bare TiN(100), reaction [C2H5S]* + Mo(CO)6 → [C2H5S]Mo(CO)5* + CO at a full inhibitor layer of diethyl sulfide (bound by Et2S → C2H5S* + C2H5*; 2.2 per nm²), less one molecule per cell,, 1.78 nm² cell, gas at 10 Pa
functional: transition-state theory on optB88-vdW//r2SCAN+rVV10
remark: not checked against measurements; an unconfirmed saddle; with estimated vibrations
log10 of the net rate per site in s⁻¹, ignoring competing reactions (150 °C): -1.9
log10 of the net rate per site in s⁻¹, ignoring competing reactions (250 °C): -1.9
log10 of the net rate per site in s⁻¹, ignoring competing reactions (350 °C): -1.9

a-SiO₂ slab with 4.1 surface OH per nm², reaction [C6H6O3P]* + Ru(tmm)(CO)3 → [C6H6O3P]Ru(tmm)(CO)2* + CO (Ru(tmm)(CO)3 = tricarbonyl(trimethylenemethane)ruthenium) at a full inhibitor layer of phenylphosphonic acid (bound by PhPO3H2 + OH* → PC6H6O3* + H2O; 3.4 per nm²), A = 1.45 nm², P = 10 Pa
functional: transition-state theory on rev-vdW-DF2//r2SCAN+rVV10
remark: not checked against measurements; an unconfirmed saddle; one patch of a glass that a learned potential made; the slab has a lower form; with estimated vibrations
log10 of the net rate per site in s⁻¹, ignoring competing reactions (150 °C): -18.8
log10 of the net rate per site in s⁻¹, ignoring competing reactions (250 °C): -15.5
log10 of the net rate per site in s⁻¹, ignoring competing reactions (350 °C): -13.3

bare Cu(111) surface, reaction [C4H9S]* + Ru(EtCp)(dmpd) → dmpd* + [C4H9S]Ru(EtCp) (Ru(EtCp)(dmpd) = (2,4-dimethylpentadienyl)(ethylcyclopentadienyl)ruthenium) at a full inhibitor layer of butanethiol (bound by BuSH → C4H9S* + ½ H2; 6.1 per nm²), A = 1.48 nm², P = 10 Pa
functional: transition-state theory on optB88-vdW//r2SCAN+rVV10
remark: not checked against measurements; a surface atom is drawn up, over an unknown barrier; an inhibitor lifts off the surface, over an unknown barrier; from a constrained structure, not a true saddle; its electronic state is in doubt; the final products' energy is unknown; with estimated vibrations
log10 of the net rate per site in s⁻¹, ignoring competing reactions (150 °C): -43.6
log10 of the net rate per site in s⁻¹, ignoring competing reactions (250 °C): -35.4
log10 of the net rate per site in s⁻¹, ignoring competing reactions (350 °C): -29.9

a-HfO₂ slab with 6.7 surface OH per nm², reaction O-[C3H9Si]* + ZnEt2 → O-ZnEt* + [C3H9Si]Et (ZnEt2 = diethylzinc) at a full inhibitor layer of (dimethylamino)trimethylsilane (bound by SiMe3(NMe2) + H* → SiC3H9* + C2H7N; 2.5 per nm²), A = 1.19 nm², P = 10 Pa
functional: transition-state theory on ωB97M-V//r2SCAN+rVV10
remark: not checked against measurements; one patch of a glass that a learned potential made; with estimated vibrations
log10 of the net rate per site in s⁻¹, ignoring competing reactions (150 °C): -19.6
log10 of the net rate per site in s⁻¹, ignoring competing reactions (250 °C): -16.3
log10 of the net rate per site in s⁻¹, ignoring competing reactions (350 °C): -13.9

bare Ru(0001) surface, reaction [C3H4F3S]* + Hf(NMe2)4 → NMe2* + [C3H4F3S]Hf(NMe2)3 (Hf(NMe2)4 = tetrakis(dimethylamido)hafnium) at a full inhibitor layer of CF3C2H4SH (bound by CF3C2H4SH → C3H4SF3* + ½ H2; 5.7 per nm²), A = 1.57 nm², P = 10 Pa
functional: transition-state theory on rev-vdW-DF2//r2SCAN+rVV10
remark: not checked against measurements; a surface atom is drawn up, over an unknown barrier; an inhibitor lifts off the surface, over an unknown barrier; from a constrained structure, not a true saddle; the final products' energy is unknown; with estimated vibrations
log10 of the net rate per site in s⁻¹, ignoring competing reactions (150 °C): -99.7
log10 of the net rate per site in s⁻¹, ignoring competing reactions (250 °C): -81.9
log10 of the net rate per site in s⁻¹, ignoring competing reactions (350 °C): -69.8

amorphous Ta₂O₅ with 4.7 OH per nm², functionalized by Mo(C₆H₆)₂ through O-H* + Mo(C₆H₆)₂ → O-Mo(C₆H₆)(C₆H₆·H)*, reaction Mo(C6H6)(C6H6·H)* + H2 → MoH(C6H6)(C6H6·H)* + H* (with that H on an atom that held the fragment), A = 1.27 nm², P = 10 Pa
functional: transition-state theory on optB88-vdW//r2SCAN+rVV10
remark: not checked against measurements; a by-product's leaving isn't counted; a lower path may exist; a product has no bond to the surface, and might desorb; one patch of a glass that a learned potential made; other bonds change too; the product can fall back, so it assumes a further step that takes 1 s; the slab has a lower form; with estimated vibrations
log10 of the net rate per site in s⁻¹, ignoring competing reactions (150 °C): -12.0
log10 of the net rate per site in s⁻¹, ignoring competing reactions (250 °C): -11.6
log10 of the net rate per site in s⁻¹, ignoring competing reactions (350 °C): -11.4
log10 of the net rate per site in s⁻¹, ignoring competing reactions (450 °C): -11.2

a-Si₃N₄ surface at coverages of 4.3 nm⁻² for F and 4.3 nm⁻² for NH, reaction N-H* + Mo(PhEt)2 → N-Mo(PhEt)(PhEt·H)* (Mo(PhEt)2 = bis(ethylbenzene)molybdenum), A = 1.16 nm², P = 10 Pa
functional: transition-state theory on HSE06-D3(BJ)//r2SCAN+rVV10
remark: r2SCAN+rVV10 missed its lab check on sticking probabilities; a lower path may exist; a structure isn't fully relaxed; crowded by its periodic images; its edge-sharing tetrahedra may be unusually reactive; one patch of a glass that a learned potential made; the product can fall back, so it assumes a further step that takes 1 s; the slab has a lower form; with estimated vibrations
log10 of the net rate per site in s⁻¹, ignoring competing reactions (150 °C): -19.4
log10 of the net rate per site in s⁻¹, ignoring competing reactions (250 °C): -18.8
log10 of the net rate per site in s⁻¹, ignoring competing reactions (350 °C): -18.3
log10 of the net rate per site in s⁻¹, ignoring competing reactions (450 °C): -18.0

bare W(110), reaction HfCpCl3 → C5H4Cl3Hf* + H* (by C-H scission; HfCpCl3 = trichloro(cyclopentadienyl)hafnium) at a full inhibitor layer of butanethiol (bound by BuSH → C4H9S* + ½ H2; 6.1 per nm²), 1.48 nm² cell, gas at 10 Pa
functional: transition-state theory on r2SCAN+rVV10
remark: not checked against measurements; from a constrained structure, not a true saddle; the final products' energy is unknown; the inhibitors move aside, over an unknown barrier; with estimated vibrations
log10 of the net rate per site in s⁻¹, ignoring competing reactions (150 °C): -57.2
log10 of the net rate per site in s⁻¹, ignoring competing reactions (250 °C): -46.6
log10 of the net rate per site in s⁻¹, ignoring competing reactions (350 °C): -39.4